Computed values

Ga7AsN6 [R3]; r2SCAN; magnetic moment: 0.00 μB/atom
BeAu₂(105) [I4/mmm, No. 139]; LDA; work function: 5.38 eV